Compound; Case; Functional; Remark; Activation barrier (from the adsorbed state) [eV]; Transition-state energy (relative to the separated reactants) [eV]
2×1-reconstructed Si(100) with both atoms of each dimer terminated by one Cl apiece; reaction Cl* + SiH4 → H* + SiH3Cl, slab cell with a surface area of 1.18 nm²; ωB97M-V//r2SCAN+rVV10; r2SCAN+rVV10 missed its lab check on barriers; 1.65; 1.50